Simulation summary

MACE-MPA-0+D3(BJ) (machine-learned potential) run on VGdO₄ [I4₁/amd], -2.4% uniaxial strain along [001] finished: energy relative to the unstrained cell = 6.498 meV/atom, uniaxial stress, positive in tension = -6.178 GPa
SCAN run on Mg₂SrBaSi₂ [P4mm], -3.6% uniaxial strain along [100] finished: density of states within about 0.2 eV of the Fermi level = 0.068 states/eV per atom
optB88-vdW run on BiMgTlI₆ [P312] finished: elastic constant C33 = 25.54 GPa, elastic constant C44 = 6.55 GPa, Poisson's ratio (Hill average) = 0.393, longitudinal speed of sound in a polycrystal = 2.337 km/s, transverse speed of sound in a polycrystal = 0.982 km/s, elastic Debye temperature = 95.19 K
rev-vdW-DF2 run on ordered HgSe₀.₇₅S₀.₂₅ [Cc] finished: volume = 26.6 Å³ per atom